the reaction MoO(C2H5)Cl3* → MoO(C2H4)Cl3* + H* on Mo(110) by RPBE//rev-vdW-DF2 (remark: only an estimate, as no saddle converged) → activation barrier from the adsorbed reactant 0.29 eV